Computed values

Compound	Space group	Case	Method	Remark	Result
layered hexagonal AlN	-	O replacing N (ON), 1 in 24	vdW-DF2	doubtful	total spin magnetic moment of the cell 0.250 μB; maximum atom-resolved spin moment 0.018 μB
wurtzite Si0.5Ge0.5	P63mc, hexagonal	As replacing Ge (AsGe), 25% As	DFT (LDA)	doubtful	total spin magnetic moment of the cell 0.066 μB; maximum atom-resolved spin moment 0.013 μB
hexagonal Ti3Co3Ge2Si	P-62m, hexagonal	As replacing Ge (AsGe), 25% As	DFT-PBEsol	doubtful	total spin magnetic moment of the cell 0.165 μB; maximum atom-resolved spin moment 0.259 μB
orthorhombic SrI2	Pnma, orthorhombic	S replacing I (SI) (3-fold site), 1 in 16	DFT-PBE	-	total spin magnetic moment of the cell 1 μB
trigonal ordered Ga0.5Al0.5N	P3m1, trigonal	neutral Ga-on-N antisite defect (GaN) (next to 3 Al and 1 Ga), 36-atom cell	PBE+D4	-	total spin magnetic moment of the cell 2 μB; maximum atom-resolved spin moment 1.446 μB
monoclinic ScGa2Al3N6	Cm, monoclinic	neutral N monovacancy (VN) (site 2 of 6), 36-atom cell	RPBE	doubtful	total spin magnetic moment of the cell 0.333 μB; maximum atom-resolved spin moment 0.066 μB
rhombohedral ordered PbS0.5Se0.5	R-3m, rhombohedral	neutral Pb-on-Se antisite defect (PbSe), 52-atom cell	DFT-PBEsol	doubtful	total spin magnetic moment of the cell 0.163 μB; maximum atom-resolved spin moment 0.029 μB
trigonal ordered In0.5Ga0.5Se	P-3m1, trigonal	Zn replacing Ga (ZnGa), under -1.2% of biaxial strain in the (0001) plane, 1 in 8	PBE+D4	doubtful: the moment doesn't fit the electron count, so bands are partly filled on this k-mesh	total spin magnetic moment of the cell 0.555 μB; maximum atom-resolved spin moment 0.069 μB
spinel Sn3N4	-	neutral Sn monovacancy (VSn) (6-fold site), 28-atom cell	DFT-PBEsol	-	total spin magnetic moment of the cell 4 μB; maximum atom-resolved spin moment 0.421 μB
orthorhombic ordered SnS1.5Se0.5	Ima2, orthorhombic	Ga replacing Sn (GaSn) (next to 4 S and 2 Se), 1 in 8	RPBE	doubtful	total spin magnetic moment of the cell 0.001 μB; maximum atom-resolved spin moment 0.000 μB
orthorhombic AlPS4	P222, orthorhombic	Br replacing S (BrS) (site 2 of 2), 1 in 16	PBE+D3	-	total spin magnetic moment of the cell 1 μB; maximum atom-resolved spin moment 0.385 μB
orthorhombic Al6PAs3Sb2	Pmm2, orthorhombic	neutral Sb monovacancy (VSb) (site 1 of 2), 24-atom cell	DFT (LDA)	doubtful: the moment doesn't fit the electron count, so bands are partly filled on this k-mesh	total spin magnetic moment of the cell 0.826 μB; maximum atom-resolved spin moment 0.038 μB
β-InSe	P63/mmc, hexagonal	Zn replacing In (ZnIn), 1 in 16	r2SCAN+rVV10	doubtful	total spin magnetic moment of the cell 0.222 μB; maximum atom-resolved spin moment 0.016 μB
triclinic SiGe3N4O2	P1, triclinic	C replacing N (CN) (site 2 of 4), 1 in 12	DFT (LDA)	-	total spin magnetic moment of the cell 1 μB; maximum atom-resolved spin moment 0.616 μB
tetragonal Rb2Ca2AsSb	P4mm, tetragonal	Ba replacing Rb (BaRb) (next to 4 As, 4 Ca, 4 Rb and 2 Sb), under +1.5% of biaxial strain in the (001) plane, 1 in 8	DFT-PBEsol	doubtful	total spin magnetic moment of the cell 0.460 μB; maximum atom-resolved spin moment 0.037 μB
tetragonal Cu2CaO2	I41/amd, tetragonal	N replacing O (NO), 12.5% N	DFT-PBE	-	total spin magnetic moment of the cell 0.959 μB; maximum atom-resolved spin moment 0.151 μB